Computed values

When tetragonal aluminum gallium antimonide (AlGaSb₂) (P4̄m2, no. 115) is calculated with GGA-PBE, the D_calc is 4.689 g/cm^3, the mean distance to the closest neighbouring atom is 2.694 angstrom, the avg. distance from Ga to its 4 NNs is 2.694 angstrom and the avg. distance from Al to its 4 NNs is 2.695 angstrom. We ran r²SCAN on tetragonal hafnium titanium chromium nitride (Hf₅TiCr₂N₈) (I4/mmm, no. 139) and found that its D_calc is 11.06 g/cm^3, its mean distance to the closest neighbouring atom is 2.159 angstrom, its length of lattice vector a is 4.439 angstrom, its lattice parameter c is 17.62 angstrom, its avg. distance from Ti to its 6 NNs is 2.237 angstrom and its avg. distance from Hf to its 6 NNs is 2.217 angstrom. We ran GGA-PBEsol on hexagonal Hf₃P₂S₃ (P6̄2m, no. 189) and found that its D_calc is 7.681 g/cm^3, its mean distance to the closest neighbouring atom is 2.540 angstrom, its length of lattice vector a is 7.032 angstrom, its lattice parameter c is 3.502 angstrom and its avg. distance from P to its 6 NNs is 2.770 angstrom. We ran GGA-PBE on orthorhombic cesium potassium selenide (CsKSe₃) (Cmc2₁, no. 36) and found that its D_calc is 3.741 g/cm^3, its mean distance to the closest neighbouring atom is 2.845 angstrom, its length of lattice vector a is 8.109 angstrom, its lattice parameter b is 10.93 angstrom, its lattice parameter c is 8.191 angstrom and its avg. distance from Cs to its 8 NNs is 3.704 angstrom. We ran r²SCAN on TiW2SnS8 (C2/m) and found that its D_calc is 5.255 g/cm^3, its mean distance to the closest neighbouring atom is 2.427 angstrom, its length of lattice vector a is 11.80 angstrom, its lattice parameter b is 6.660 angstrom, its lattice parameter c is 7.460 angstrom and its lattice angle β of the conventional cell is 121.5 degrees. We ran GGA-PBEsol on tetragonal magnesium zinc mercury telluride (MgZn₂HgTe₄) (I4̄2m, no. 121) and found that its D_calc is 5.855 g/cm^3, its mean distance to the closest neighbouring atom is 2.677 angstrom, its length of lattice vector a is 6.221 angstrom, its lattice parameter c is 12.70 angstrom, its avg. distance from Zn to its 4 NNs is 2.641 angstrom and its avg. distance from Hg to its 4 NNs is 2.807 angstrom. When rhombohedral Mg₆Sb₃As (R3̄m, no. 166) is calculated with r²SCAN, the D_calc is 3.546 g/cm^3, the mean distance to the closest neighbouring atom is 2.737 angstrom, the length of lattice vector a is 9.066 angstrom, the lattice parameter c is 11.57 angstrom, the avg. distance from As to its 6 NNs is 2.695 angstrom and the avg. distance from Sb to its 6 NNs is 2.858 angstrom. We ran GGA-PBEsol on trigonal Al₅GaN₄AsP (P3, no. 143) and found that its D_calc is 3.700 g/cm^3, its mean distance to the closest neighbouring atom is 1.980 angstrom, its length of lattice vector a is 5.880 angstrom, its lattice parameter c is 5.494 angstrom, its avg. distance from As to its 4 NNs is 2.353 angstrom and its avg. distance from P to its 4 NNs is 2.275 angstrom. We ran GGA-PBEsol on cubic Sn₃Ge₄C (P4̄3m, no. 215) and found that its D_calc is 5.787 g/cm^3, its mean distance to the closest neighbouring atom is 2.301 angstrom, its length of lattice vector a is 5.739 angstrom, its mean nearest-neighbour distance of C is 2.098 angstrom and its mean nearest-neighbour distance of Ge is 2.098 angstrom. When monoclinic AlGa₃NAs₃ (Cm, no. 8) is calculated with GGA-PBE, the D_calc is 4.955 g/cm^3, the mean distance to the closest neighbouring atom is 2.177 angstrom, the length of lattice vector a is 7.703 angstrom, the lattice parameter b is 7.711 angstrom, the lattice parameter c is 6.591 angstrom and the lattice angle β of the conventional cell is 125.6 degrees. When Al2GaB3N3P3 (P-62m) is calculated with PBE+D3(BJ), the D_calc is 2.809 g/cm^3, the mean distance to the closest neighbouring atom is 1.826 angstrom, the length of lattice vector a is 5.493 angstrom, the lattice parameter c is 6.584 angstrom, the avg. distance from Al to its 3 NNs is 1.812 angstrom and the avg. distance from Ga to its 3 NNs is 1.869 angstrom. We ran GGA-PBEsol on cubic intermetallic Ti₄Fe₃Co (Im3̄m, no. 229) and found that its D_calc is 6.983 g/cm^3, its mean distance to the closest neighbouring atom is 2.527 angstrom, its length of lattice vector a is 5.836 angstrom, its avg. distance from Fe to its 8 NNs is 2.527 angstrom and its avg. distance from Co to its 8 NNs is 2.527 angstrom.